First-principles data

harmonic transition-state theory on optB88-vdW//rev-vdW-DF2 run on CHCCHCHCCHC* → CCHCHCCHC* + CH* on Ru(10-11) (remark: the same calculation in rev-vdW-DF2 missed its lab check on barriers; no saddle, as the path falls straight to the products) finished: 200 °C forward rate constant, log10(k/s⁻¹) = 10.1, 300 °C forward rate constant, log10(k/s⁻¹) = 10.6, 400 °C forward rate constant, log10(k/s⁻¹) = 10.9, log10 of the site-normalized backward rate constant in s⁻¹ at unit coverages, 300 °C = -0.4
r²SCAN+rVV10 run on α-cristobalite SiO2(101) with 4.9 single silanols per nm², band of the antisymmetric Hf-Cl stretch of Cl bonded to Hf (the lower in wavenumber of 2 such; one mode per cell) at the reacting site after the step Hf-O-H* + HfCl4 → Hf-O-HfCl3* + HCl (earlier: HfCl4 binds at O-H and loses Cl as HCl, then H2O replaces the grafted group's Cl with OH, releasing HCl (three times)), 1.6 nm² cell (remark: not checked against measurements; the product may have lower forms; less sure, as it couples to atoms that were held) finished: infrared intensity I⊥ (per cell, field perpendicular to the surface plane) = 0.4 km/mol